First-principles data

| Formula | System | Theory | Length of the breaking N-N bond at the TS [Å] | Rigid-slab imaginary frequency at the first-order saddle point, given as a positive number [cm⁻¹] | net atomic Bader charges summed over the adsorbate in the transition state [e] | Zero-point energy correction to the forward activation energy [eV] |
|---|---|---|---|---|---|---|
| the reaction N2H4* → 2 NH2* on Ru(0001) precovered with 5.9 O per nm² | 1.02 nm² cell | rev-vdW-DF2 | 1.95 | 325 | -0.05 | -0.11 |
| the reaction (CH3)2NNH2* → N(CH3)2* + NH2* on Rh(111) precovered with 1.9 (MeCp) per nm² | 1.57 nm² cell | rev-vdW-DF2 | 1.95 | 245 | -0.07 | -0.09 |